Calculated properties

Task: estimate the HSE06 result for Li_i–C_Si in α-quartz SiO2 (P3_221) (ground-state structure at each charge state q) (remark: not checked against measurements).
Answer: defect relaxation volume in charge state -1 at EF = E_VBM 19.8 Å³, relaxation volume of the defect with charge -1, electron chemical potential at the CBM 3.0 Å³, strain derivative of the defect formation energy, dE_f/dε, for biaxial tension in the (001) plane, q = -1, EF at the VBM -155 meV/%, lowest slope of formation energy vs. tensile strain among defect orientations, uniaxial stress along [100], charge -1, Fermi level at the valence band maximum -94 meV/% and maximum strain derivative of the defect formation energy over orientations, uniaxial tension along [100], charge state -1, Fermi level at the VBM -42 meV/%

Task: estimate the HSE06 result for a vanadium-for-Hf substitution in hafnon (HfSiO4) (charge -1, spin 1, about Cs symmetry, nucleus: O with 1 Si at 1.62 Å, 1 V at 2.10 Å and 1 Hf at 2.22 Å, 2.1 Å from the atom with the most spin, mean of 2 alike) (remark: the sign means little, as η is near 1).
Answer: oxygen-17 quadrupole coupling constant (QCC) 3.41 MHz and asymmetry of the EFG tensor 0.95

Task: estimate the r2SCAN result for C trapped at a vacancy of V in VSi2 (P6222) (remark: not checked against measurements).
Answer: log10 of the vacancy-to-host-atom ratio at which half of the carbon is trapped at 100 °C -13.3, log10 of the vacancy-to-host-atom ratio at which half of the carbon is trapped at 400 °C -7.8 and log10 of the vacancy-to-host-atom ratio at which half of the carbon is trapped at 800 °C -5.3

Q: What does transition-state theory on r²SCAN+rVV10 give for the reaction O-H* + O-Ti(OH)3* → (O)2Ti(OH)2* + H2O (condensation; following O-H* + TiCl4 → O-TiCl3* + HCl and then O-TiCl3* + H2O → O-TiCl2(OH)* + HCl and then O-TiCl2(OH)* + H2O → O-TiCl(OH)2* + HCl and then O-TiCl(OH)2* + H2O → O-Ti(OH)3* + HCl; the grafted Ti is bonded to two O of the surface) on hydroxylated anatase-phase TiO2 (001), terminal OH site density 4.7 per nm² (slab model with a 1.28 nm² lateral cell) (remark: not checked against measurements; the products lie above the transition state)?
A: The log10 of the rate constant in s⁻¹ at 100 °C is 7.7, the log10 of the rate constant in s⁻¹ at 200 °C is 8.6, the log10 of the rate constant in s⁻¹ at 300 °C is 9.3 and the log10 of the rate constant in s⁻¹ at 400 °C is 9.7.

Task: estimate the r²SCAN+rVV10 result for one CO molecule in As2Se3 glass (static geometry at the minimum-energy site of one simulation cell, centre 2.67 Å from the closest atom of the guest-free glass, closest contact C···Se = 3.16 Å) (remark: a learned potential made the glass).
Answer: highest harmonic frequency from the guest-only partial Hessian 2110 cm-1, 2nd highest guest harmonic frequency in the frozen-host approximation 230 cm-1, 3rd highest harmonic frequency from the guest-only partial Hessian 130 cm-1, ω_harm of the guest (4th highest mode, fixed host) 90 cm-1, ω_harm of the guest (5th highest mode, fixed host) 60 cm-1 and ω_harm of the guest (6th highest mode, fixed host) 50 cm-1

Q: What does PBEsol on r²SCAN+rVV10 geometries give for a freestanding HfO2 membrane with (101) faces and 6 cation layers, derived from the tetragonal P42/nmc polymorph (indexed on a 3.6 × 3.6 × 5.2 Å cell, with 2 H2O taken up on each face, doped with 2 Y for Hf and 1 O vacancy per 45 Å² cell, dopants in the outermost cation layer at the face with the lower vacuum level before doping) (remark: not checked against measurements; includes the doped film's leaving its phase)?
A: The solution energy E_sol with respect to C-type Y2O3 and monoclinic HfO2 is -0.656 eV per Y.

Task: estimate the r²SCAN+rVV10 on rescaled rev-vdW-DF2 geometries result for substitutional Hf on a top-layer N site of the TiN(100) surface (off-site relaxation of Hf) (remark: the same calculation in rev-vdW-DF2 missed its lab check on pure metals; metastable, as the impurity lies lower away from the site).
Answer: replacement energy of N by Hf, with solid Hf as the Hf source and gaseous NH3 minus 3/2 H2 as the N reservoir 5.62 eV and energy of segregation from the corresponding site 4.3 Å deep to this site (negative if favorable) -6.27 eV

Q: What does PBEsol give for tungsten atoms randomly occupying titanium lattice sites in TiSi2 (Fddd) (Ti-site fraction 36%, overall site fraction 11.9/100)?
A: The RMS atomic displacement from lattice sites is 0.04 Å and the largest principal strain against the equal-volume perfect lattice in any cell, good to 2 points is 1.1 %.

Task: estimate the rev-vdW-DF2 result for an isolated Ni adatom on clean β-Mo2N(001) (remark: the same calculation in r2SCAN+rVV10 missed its lab check on barriers).
Answer: hopping barrier along the easiest diffusion direction 0.942 eV and adatom migration barrier for hopping in the second most favourable direction 0.955 eV

Task: estimate the rev-vdW-DF2 result for a 2-atom W cluster on Si(100)-(2×1):Cl with one Cl on each dimer atom (putative ground state, reactive adsorption included) (remark: the same calculation in r2SCAN+rVV10 missed its lab check; it reacts with the surface, and a lower structure may well be missing).
Answer: E/atom above the bulk metal 2.29 eV and E_bind per atom, free-atom reference (positive = stable) 6.44 eV

Task: estimate the HSE06 result for Y_Hf–C_O in ferroelectric orthorhombic HfO2 (charge 0, spin 1/2, on the O site with 4 Hf at a mean 2.18 Å, about C1 symmetry, nucleus: Hf with 6 O at 2.03 to 2.23 Å and 1 C at 2.21 Å, 2.21 Å from the atom with the most spin) (remark: the electron may be partly the host's own; the isotropic part lacks core polarization).
Answer: smallest-magnitude principal value of the ¹⁷⁷Hf hyperfine tensor -9.57 MHz, ¹⁷⁷Hf A-tensor eigenvalue of intermediate magnitude -10.8 MHz and principal component of A(¹⁷⁷Hf) with the largest absolute value -11.8 MHz

Task: estimate the DD-PBE0 on HSE06 geometries result for N on O's site next to P on Si's site in ZrSiO4 (I41/amd) (charge +1, spin 1/2, about Cs symmetry, nucleus: N with 1 P at 1.63 Å and 2 Zr at 2.26 to 2.33 Å, part of the defect and with the most spin).
Answer: isotropic hyperfine parameter A_iso of ¹⁴N 24.7 MHz, dipolar hyperfine coupling T of ¹⁴N (A∥ = A_iso + 2T) 38.8 MHz, ¹⁴N nuclear quadrupole coupling constant 5.44 MHz and net unpaired spin inside the atomic Voronoi polyhedron 0.844 electrons

Task: estimate the rev-vdW-DF2//r²SCAN+rVV10 result for the removal of one surface atom as AuI3(g) on I adsorbed on clean Au(100), coverage 3.0 nm⁻² (periodic surface cell, 1.34 nm² in area) (remark: not checked against measurements; an upper bound).
Answer: E_rem, lowest value among the sites found, any ligands sourced from the surface 4.77 eV

Q: What does HSE06 on r²SCAN geometries give for a Zn atom (bonded to 5 O; to 4 O without the defect; 2.17 Å from the defect) at interstitial H (charge -1; as a hydroxyl; nearest metals Zn at 2.2 Å, Zn at 2.3 Å, Zn at 2.4 Å, Zn at 2.4 Å and Zn at 2.5 Å) in indium zinc oxide (amorphous, 1 In per 5 Zn) (remark: such values missed their lab check; a learned potential made the glass; metals trap two of the electrons, and in HSE06 such forms are almost never as stable as charge +1; includes a lasting rearrangement of the glass)?
A: The ⁶⁷Zn quadrupolar coupling constant C_Q is 15.0 MHz.

Q: What does HSE06 on r²SCAN geometries give for an O atom (bonded to 1 In, 2 Ga and 1 Zn; 2.57 Å from the defect) at an O vacancy holding two H (charge +2; as one H on metal and a hydroxyl; the missing O was bonded to 2 In and 1 Zn; nearest metals In at 1.8 Å, Zn at 2.5 Å, Zn at 2.7 Å, In at 2.8 Å and Zn at 3.2 Å) in In-Ga-Zn oxide (amorphous, 2:1:2 metal atomic ratio) (remark: such values missed their lab check; a learned potential made the glass; the structure isn't a minimum in HSE06; includes a lasting rearrangement of the glass)?
A: The C_Q(¹⁷O) is 1.99 MHz.

Q: What does PBE0-D3(BJ)//ωB97X-D3(BJ) give for the product complex of the gas-phase ligand exchange MoCp2Cl2 + Si2H6 → MoHCp2Cl + SiH3SiH2Cl (singlet) (remark: not checked against measurements)?
A: The enthalpy relative to the separated reactants at 298 K is -71.1 kJ/mol.

Q: What does PBEsol + harmonic transition-state theory on rescaled r²SCAN geometries and vibrations give for S migration by the interstitial mechanism in NbAl3 (I4/mmm) (in the fastest direction, nearly isotropic) (remark: not checked against measurements; most of the impurity would be trapped at vacancies, so a measured diffusivity would be lower; reaching this path from the most stable site may cost more)?
A: The common logarithm of the diffusion constant in m² s⁻¹ at 100 °C is -21.1, the common logarithm of the diffusion constant in m² s⁻¹ at 400 °C is -14.3, the common logarithm of the diffusion constant in m² s⁻¹ at 800 °C is -11.0, the activation energy for diffusion from the Arrhenius slope at 400 °C is 1.15 eV and the log₁₀[D₀/(m² s⁻¹)] at 400 °C is -5.7.

Q: What does ωB97M-V/SMD//B3LYP-D4 give for the intermediate in the aqueous cleavage of the Sc-N bond of ScCl2(H2O)-NHSc(OH)2(H2O) (a cluster model of ScN) by F⁻ (3 further explicit waters, etchant at 1 mol/L, a path on which the metal first binds the new group; at this point: with the bond whole and a new group other than water on the metal)?
A: The WBI of the Sc–N bond to the leaving group is 0.45, the IAO-derived charge of the scandium center is 1.18 e, the q_IAO(leaving N) is -1.00 e and the bond order (Wiberg) of the new Sc–F linkage is 0.63.

Task: estimate the r2SCAN result for N substituting for O near the SiO2/GaN interfaces on both polar faces (1.3 Å into the amorphous SiO2 from interface 1, the Ga face, (0001), of GaN against SiO2, at a site bonded to 1 Ga + 1 Si, Fermi level at the VBM of GaN, against N2 molecules and O2 molecules) (remark: one site in one model; not checked against measurements).
Answer: ΔEf, charge state +1 4.56 eV, ΔEf, charge state 0 4.98 eV and ΔEf, charge state -1 6.48 eV

Q: What does PBEsol on rescaled r²SCAN geometries give for Ar bound to the Ru vacancy in Ru2Al3 (I4/mmm) (Ar coordinated by 9 Al and 5 Ru, vacancy formation energy included, Ar referenced to Ar gas and removed Ru to elemental Ru) (remark: not checked against measurements)?
A: The energy of solution ΔE_sol (ZPE not included) is 8.03 eV and the zero-point-corrected dissolution energy (zero-point term from r²SCAN) is 8.06 eV.

Task: estimate the HSE06 result for the Vac_O defect in cubic Sc2O3 (Ia-3) (N↑ − N↓ equivalent to 1 μB at q = +1 and 0 μB at q = 0) (remark: such barriers missed their lab check, and real ones can be far lower).
Answer: classical barrier for electron capture at charge state +1 (configuration-coordinate diagram) 0.14 eV and electron capture barrier from Marcus theory (initial charge state +1) 0.11 eV

Task: estimate the ωB97X-D3(BJ) result for HfH3I + AlH3 → HfH4 + AlH2I (gas-phase ligand exchange).
Answer: new Hf–H bond length in the first product 1.85 Å, Mayer bond order of the new Hf-H bond in the first product 0.96, first product's Hirshfeld charge on hafnium 0.76 e, Al-I bond length in the second product (bond formed by the reaction) 2.45 Å, Mayer's bond order for the new aluminum-iodine bond in the second-listed product 1.20 and partial atomic charge of aluminum in the second product (Hirshfeld method) 0.46 e

Q: What does ωB97M-V/SMD//B3LYP-D4 give for the first transition state of Si-Ge bond breaking in the wet etching of SiGe by aqueous OH⁻ (cluster model Si(OH)3-Ge(GeH3)3) (3 further explicit waters, etchant at 1 mol/L, associative path; at this point: Si-O forms)?
A: The WBI of the Si–Ge bond to the leaving group is 0.83, the IAO-derived charge of the silicon center is 1.59 e, the q_IAO(leaving Ge) is -0.23 e and the Wiberg bond index of the forming Si–O bond is 0.22.

Task: estimate the HSE06 (partly with r²SCAN force constants) + T-matrix and Boltzmann transport result for the P_O defect in bixbyite In2O3 (Ia-3) (charge state +3, off-site P (interstitial–vacancy-like), free-carrier scattering neglected, defect concentration 1×10²⁰ cm⁻³) (remark: the same calculation in r2SCAN missed its lab check on dopants that give free carriers; the defect's scattering is probably a little low).
Answer: κ_lat at 300 K with boundary scattering (L = 20 nm) 2.78 W/mK, κ_lat at 300 K with boundary scattering (L = 100 nm) 3.85 W/mK and κ_lat at 300 K with boundary scattering (L = 1000 nm) 5.89 W/mK

Q: What does r²SCAN with half a core hole give for an O atom (neighbours Ga at 1.74 Å (which has 3 O), Zn at 1.95 Å (4 O), Zn at 2.00 Å (4 O); 3.03 Å from the defect) at an O vacancy (charge +2; the missing O was bonded to 1 In, 1 Ga and 1 Zn; nearest metals Zn at 2.2 Å, Ga at 2.5 Å, In at 2.7 Å, Ga at 3.2 Å and In at 3.4 Å) in amorphous InGaZnO4 (cooled at 3 K/ps) (remark: such values missed their lab check; a learned potential made the glass)?
A: The O K-edge XAS onset shift vs. the same atom in the defect-free structure is -0.99 eV and the shift in the center of gravity of the O K-edge absorption relative to the same atom without the defect is -0.24 eV.

Q: What does DD-PBE0 on HSE06 geometries give for Si_Hf–Mg_Hf in HfZrO4 (Pc) (polar orthorhombic phase, Hf and Zr in alternate (001) planes, charge -1, spin 1/2, about C1 symmetry, nucleus: Zr with 7 O at 2.10 to 2.22 Å, 2.15 Å from the atom with the most spin) (remark: this charge is never the stable one; the isotropic part lacks core polarization)?
A: The Zr-91 spin-dipolar hyperfine constant A_dip (A∥ = A_iso + 2A_dip) is -0.53 MHz.

Task: estimate the rev-vdW-DF2 on r²SCAN+rVV10 geometries result for one triplet O2 molecule in amorphous TiSi2O6 (at one cell's lowest site, centred 2.97 Å from the nearest atom of the undisturbed glass, closest contact O to O 2.94 Å) (remark: not checked against measurements; a learned potential made the glass; the search can miss sites where the gas takes an electron or reacts).
Answer: energy of solution from the gas phase (negative if energetically favourable) -0.24 eV

Task: estimate the harmonic transition-state theory on optB88-vdW//rev-vdW-DF2 result for decomposition of adsorbed Rh(CH2CHCH2)3 to adsorbed Rh(CH2CHCH2)2 and adsorbed CH2CHCH2 on Rh(111) with 3.8 preadsorbed I atoms per nm² (slab area 1.57 × 10⁻¹⁴ cm² per cell) (remark: the same calculation in rev-vdW-DF2 missed its lab check on clean surfaces' barriers; only an estimate, as no saddle converged).
Answer: lg(k_fwd/s⁻¹) at 200 °C 11.4, lg(k_fwd/s⁻¹) at 300 °C 11.6, lg(k_fwd/s⁻¹) at 400 °C 11.8 and log10 of the reverse rate constant in s⁻¹ at 300 °C, per site at unit coverages -4.5

Q: What does B2GP-PLYP-D3(BJ)//ωB97X-D3(BJ) give for the gas-phase dissociative electron attachment e⁻ + NbF5(NCMe) → NbF4(NCMe)⁻ (rearranged) + F (NCMe: acetonitrile) (remark: not checked against measurements)?
A: The thermochemical threshold Eth(0 K) is 3.10 eV.

Q: What does RPBE give for Mo3Al (Pm-3n) (Cr3Si structure, sheared on the (011) plane in the [100] direction, all other stresses zero) (remark: the same calculation in r2SCAN missed its lab check)?
A: The ideal shear strength (first maximum of the true stress) is 21.9 GPa.

Q: What does r²SCAN ΔSCF on r²SCAN+rVV10 geometries give for an O atom (bonded to C, and to Zr of the surface) of intact adsorbed MeCHO on hydroxylated monoclinic ZrO2(-111) surface (4.5 bridging OH/nm²) (areal coverage of 0.75 per square nanometer) (remark: its lab check passed, but had no case like this; a bond of the surface opens)?
A: The EB(O 1s) (adsorbate-free surface E_vac = 0, calibrated to one experimental line) is 535.46 eV, the O 1s core-level shift with respect to the substrate line is 0.80 eV, the O 1s CLS in the initial-state approximation, relative to the substrate peak is -0.09 eV and the relaxation contribution to the O 1s chemical shift with respect to the substrate peak is 0.89 eV.

Q: What does HSE06 on r²SCAN geometries give for an O atom (bonded to 1 Ga and 2 Zn; 3.96 Å from the defect) at an O vacancy holding one H (charge -1; as H on metal; the missing O was bonded to 1 In, 1 Ga and 2 Zn; nearest metals In at 1.7 Å, Zn at 2.1 Å, Zn at 2.2 Å, Ga at 2.6 Å and Ga at 3.5 Å) in amorphous In-Ga-Zn oxide (In:Ga:Zn = 1:1:2) (remark: such values missed their lab check; a learned potential made the glass; metals trap two of the electrons, and in HSE06 such forms are almost never as stable as charge +1)?
A: The C_Q(¹⁷O) is 5.34 MHz.